| Crystal | Space group | System | Theory | Remark | Result |
|---|---|---|---|---|---|
| 4H-SiC | P63mc | B on C's site next to S on C's site, 4H polytype, charge 0, spin 1/2, on the hexagonal site of C and the quasi-cubic site of C, about C1 symmetry, nucleus: Si with 3 C at 1.84 Å and 1 S at 2.28 Å, with the most spin | HSE06 | probably depends on the cell's size | net spin on the atom (in its Voronoi cell) 0.220 electrons; net s spin on the atom (in its PAW sphere) 0.007 electrons; net p spin on the atom (in its PAW sphere) 0.079 electrons; net d spin on the atom (in its PAW sphere) 0.017 electrons |
| ordered Hf0.5Zr0.5O2 | #7 | O-site N neighboring O-site N, polar orthorhombic phase, Hf and Zr in alternate (001) planes, charge -1, spin 1/2, on the O site with 2 Hf and 1 Zr at a mean 2.11 Å and the O site with 2 Hf and 2 Zr at a mean 2.19 Å, about C1 symmetry, nucleus: Zr with 5 O at 2.06 to 2.29 Å and 2 N at 2.09 to 2.21 Å, 2.21 Å from the atom with the most spin | r²SCAN on HSE06 geometries | this charge is never the stable one | net spin on the atom (in its Voronoi cell) -0.016 electrons |